First-principles data

trigonal V$_{2}$SnPtSe$_{8}$ (P3m1) (-1% biaxial strain in the (0001) plane) was studied in rev-vdW-DF2, where its calculated band gap equals 0.00 eV.
Within GGA-PBEsol, orthorhombic Ru$_{2}$PbSrO$_{6}$ (Amm2) (+2.4% biaxial strain in the (001) plane, other dimensions held) is found to have a calculated band gap of 0.00 eV.
rhombohedral AlInPAs (R3m) (-0.5% biaxial strain in the (0001) plane) was studied in LDA, where its calculated band gap equals 0.76 eV.
Within GGA-PBEsol, monoclinic AlIn$_{3}$Cu$_{4}$O$_{8}$ (C2/m) (+1.5% biaxial strain in the (001) plane) is found to have a calculated band gap of 0.44 eV.
Within HSEsol, ZnO (P4/mmm) (remark: doubtful: the step to a band edge, which was taken from another method's bands, may not hold here) is found to have a calculated band gap of 1.16 eV. Measurements on ZnO (adamantine, P63mc) find a band gap of 3.3 eV (300 K).
rhombohedral Nb$_{2}$LiNaO$_{6}$ (R3) was studied in HSE06@PBE, where its calculated band gap equals 5.13 eV.
Within LDA (VWN), trigonal Ga$_{3}$NPAs (P3m1) is found to have a calculated band gap of 0.00 eV.
Within GGA-PBEsol, trigonal Sn$_{3}$N$_{4}$ (P31c) (-1.2% uniaxial strain along [1-100]) is found to have a calculated band gap of 0.33 eV. As measured, unstrained Sn3N4 (γ, spinel, Fd-3m) has a band gap of 1.55 eV.
D022-Ga$_{3}$Ti (-3% uniaxial strain along [110], other dimensions held) was studied in GGA-PBE, where its calculated band gap equals 0.00 eV. Experiment gives unstrained Ga3Ti (tetragonal, I4/mmm) a band gap of 0 eV (a metal, no gap).
Sn2GeSeTe2 (P3m1) (+4.5% shear strain between [1-100] and [0001]) was studied in PBE0@PBE, where its calculated band gap equals 0.99 eV.
rhombohedral Pb$_{3}$Si$_{7}$ (R3m) was studied in LDA, where its calculated band gap equals 0.00 eV.
α-quartz SiO2 (P3221) was studied in HSE, where its calculated band gap equals 7.61 eV. As measured, it has a band gap of 9.0 eV (quartz, approximate).
Within GGA-PBE, monoclinic CrNb$_{2}$Se$_{4}$ (C2/m) (+2% uniaxial strain along [100]) (remark: doubtful) is found to have a calculated band gap of 0.00 eV.
2H-CuInO2 (P63/mmc) was studied in PBEsol+D3, where its calculated band gap equals 0.39 eV.
monoclinic Pt$_{5}$RuGeSi$_{5}$ (Pm) was studied in r²SCAN, where its calculated band gap equals 0.00 eV.
orthorhombic SiCO$_{4}$ (C222$_{1}$) (at 10 GPa) was studied in r²SCAN+D4, where its calculated band gap equals 7.50 eV.